DFT results

| Compound | System | Method | Remark | Result |
|---|---|---|---|---|
| BHCl(a) → BH(a) + Cl(a) on the Mo(110) facet | - | harmonic transition-state theory on optB88-vdW//rev-vdW-DF2 | the same calculation in rev-vdW-DF2 missed its lab check on barriers | log10 of the forward rate constant in s⁻¹ at 200 °C 9.3; log10 of the forward rate constant in s⁻¹ at 300 °C 9.9; log10 of the forward rate constant in s⁻¹ at 400 °C 10.3; log10 of the backward rate constant in site⁻¹ s⁻¹ at 300 °C and unit coverages 3.2 |
| reaction CoCp(CO)2* → Co(CO)2* + (Cp)* on Co/Si-terminated CoSi2(110) | - | harmonic transition-state theory on optB88-vdW//rev-vdW-DF2 | the same calculation in rev-vdW-DF2 missed its lab check on barriers; it probably has a faster way to split | log10 of the forward rate constant in s⁻¹ at 200 °C 10.6; log10 of the forward rate constant in s⁻¹ at 300 °C 11.2; log10 of the forward rate constant in s⁻¹ at 400 °C 11.6; log10 of the backward rate constant in site⁻¹ s⁻¹ at 300 °C and unit coverages 6.4; log10 γ at 300 °C, γ = reaction probability per gas-surface collision 0.0 |
| reaction Ru(EtCp)(dmpd)* + O* → Ru(CH3C(CH)CHC(CH2)CH3)(EtCp)* + OH* on Ru(0001) | dmpd: 2,4-dimethylpentadienyl | harmonic transition-state theory on RPBE//rev-vdW-DF2 | an adsorbed state has a lower form, perhaps behind a barrier | log10 of the forward rate constant in s⁻¹ at 200 °C, per site at unit coverages 1.0; log10 of the forward rate constant in s⁻¹ at 300 °C, per site at unit coverages 3.1; log10 of the forward rate constant in s⁻¹ at 400 °C, per site at unit coverages 4.6 |
| reaction Rh(C2H4)2(Cp)* + H* → Rh(C2H4)2* + CpH* on Rh(111) precovered with 5.1 H per nm² | surface cell area 1.57 nm² | harmonic transition-state theory on r2SCAN+rVV10//rev-vdW-DF2 | the same calculation in rev-vdW-DF2 missed its lab check on clean surfaces' barriers; the barrier may be too low, as DFT didn't follow the whole path; DFT didn't follow the whole path; the slab's lower magnetic state isn't used; may be too fast, as any rise to the separated fragments isn't counted | log10 of the forward rate constant in s⁻¹ at 200 °C, per site at unit coverages 0.9; log10 of the forward rate constant in s⁻¹ at 300 °C, per site at unit coverages 3.1; log10 of the forward rate constant in s⁻¹ at 400 °C, per site at unit coverages 4.7 |